Simulation summary

We ran r²SCAN on Li4 O1 (Pmmn) and found that its volume per atom is 13.3 Å3/atom. We ran r²SCAN on Sb3 Sr3 V1 (I-4m2) (remark: the magnetic order is undecided) and found that its largest atom-resolved magnetic moment is 2.39 Bohr magnetons, its saturation magnetization is 0.00 T, its magnitude of the spin polarization at the Fermi level is 0.00 % and its energy of the lowest non-ferromagnetic order relative to the ferromagnetic state is -1 meV per magnetic atom. We ran r²SCAN on the (110) As8 Ga6 Pb1 Zn1 surface (F-43m) and found that its specific surface energy is 0.66 J/m². We ran r2SCAN+rVV10 on Be1 Cu2 Ge1 Se4 (I-4) and found that its volume per atom is 20.0 Å3/atom. We ran r²SCAN on Ru1 Sc1 Sn2 (Pbam) and found that its mass per unit volume is 7.98 g/cm³, its decomposition energy ΔEd (compound minus competing phases) is 17 meV/atom, its E_coh is 4.69 eV per atom and its electronic density of states at the Fermi level N(EF) is 0.52 per eV per atom. We ran r2SCAN+rVV10 on ScInN2 (P-3m1) and found that its volume per atom is 11.9 Å3/atom. When Co1 Pd1 Zn2 (Fm-3m) is calculated with PBEsol, the volume per atom is 12.5 Å3/atom. When Mg1 Sb4 Te4 (P-3m1) is calculated with r2SCAN+rVV10, the shear modulus is 20 GPa and the E is 51 GPa. We ran r2SCAN+U on Li1 Mn2 O3 (C2/m) and found that its largest atom-resolved magnetic moment is 3.85 Bohr magnetons, its saturation magnetization is 0.00 T, its magnitude of the spin polarization at the Fermi level is 0.00 % and its energy of the lowest non-ferromagnetic order relative to the ferromagnetic state is -35 meV per magnetic atom. When Cu2 Ir1 O5 Sr2 (C2/c) is calculated with r²SCAN, the largest atom-resolved magnetic moment is 0.68 Bohr magnetons, the saturation magnetization is 0.01 T, the magnitude of the spin polarization at the Fermi level is 33 % and the energy of the lowest non-ferromagnetic order relative to the ferromagnetic state is -25 meV per magnetic atom. When Fe1 Ga1 Po2 (P2/c) is calculated with r²SCAN, the formation energy is -0.07 eV per atom. We ran r²SCAN on SrSc3As3 (C2/m) (remark: the magnetic order is undecided) and found that its largest atom-resolved magnetic moment is 0.07 Bohr magnetons, its saturation magnetization is 0.01 T, its magnitude of the spin polarization at the Fermi level is 9 % and its energy of the lowest non-ferromagnetic order relative to the ferromagnetic state is 0.0 meV per magnetic atom.